Computed values

- NiPdTe (space group Pnma): r²SCAN net spin moment 0.00 μB/atom
- Tl₃O₄ (space group #227): GGA-PBEsol B_0 106 GPa
- Mg2CdTe3 (space group Cmc21): r²SCAN shear modulus 13 GPa, elastic modulus 36 GPa
- Gd₂Fe₁₇C₃ (space group #166): r²SCAN net spin moment 1.26 μB/atom